Calculated properties

gas-phase dissociation AlH3(NEtMe2) → AlH2(NEtMe2) + H by ωB97M-V//ωB97X-D3(BJ) (remark: not checked against measurements) → BDE(0 K) 3.86 eV
the gas-phase dissociation MgFCl → MgF + Cl by CCSD(T)//ωB97X-D3(BJ) (remark: not checked against measurements) → BDE(0 K) 4.74 eV
F atom loss from gaseous ZrF(NH2) to form Zr(NH2) by PBE0-D3(BJ)//ωB97X-D3(BJ) (remark: not checked against measurements; a ground state's spin is unsure) → BDE(0 K) 6.72 eV
reaction In(SiH3)2(g) → In(SiH3)(g) + SiH3(g) by B2GP-PLYP-D3(BJ)//ωB97X-D3(BJ) (remark: not checked against measurements) → BDE(0 K) 1.23 eV
gas-phase dissociation tBu-dad → (CH3)3CNCHCHNC(CH2)(CH3)2 + H, parent molecule: 1,4-di-tert-butyl-1,4-diazabutadiene by r2SCAN-D4//ωB97X-D3(BJ) (remark: not checked against measurements) → BDE(0 K) 4.11 eV
the gas-phase dissociation YCl3(OMe2) → YCl3 + Me2O by B2GP-PLYP-D3(BJ)//ωB97X-D3(BJ) (remark: not checked against measurements) → BDE(0 K) 1.52 eV
reaction Al(SH)3(g) → Al(SH)2(g) + SH(g) by r2SCAN-D4//ωB97X-D3(BJ) (remark: not checked against measurements) → BDE(0 K) 3.81 eV
Cl atom loss from gaseous NbCl2 to form NbCl by CCSD(T)//ωB97X-D3(BJ) (remark: not checked against measurements) → BDE(0 K) 5.12 eV